First-principles data

- InSc3O6 (Cm): PBEsol formation energy -3.08 eV atom⁻¹
- Ti3MoSi2 (No. 164): PBEsol density of states within about 0.2 eV of the Fermi energy 0.732 states/eV per atom
- TiNi6Pb (No. 123), in the TiNi6Ge lattice: PET-OMat-S (machine-learned potential) elastic modulus C44 118.0 GPa, νH 0.332, longitudinal wave velocity of the polycrystalline aggregate 5.946 km s⁻¹, vt (polycrystal) 2.983 km s⁻¹, Debye temperature (elastic) 441.2 K
- Mo2VReS8 (No. 44), (010) plane strained biaxially by -1.2%: optB88-vdW calculated VBM–CBM gap 0.75 eV
- LaLu2TaO7 (No. 63), (001) in-plane biaxial strain of +1.5%, no out-of-plane cell relaxation: SevenNet-0+D3(BJ) (machine-learned potential) E(ε) − E(0) 6.629 meV/atom, mean in-plane stress σ∥ (positive = tensile) 5.160 GPa
- PdAl2 (No. 225), pressurized to 16 GPa: PBEsol density of states within about 0.2 eV of the Fermi energy 0.359 states/eV per atom, mean carrier speed at the Fermi energy 10.89 10⁵ m/s
- Ni5Si (No. 65), (001) plane strained biaxially by -0.8%: r²SCAN density of states within about 0.2 eV of the Fermi energy 0.826 states/eV per atom, spin polarization near EF -51.74 %, largest local magnetic moment (spin contribution) 0.391 μB
- Lu3PbC (Pm-3m): HSE06 calculated VBM–CBM gap 0.00 eV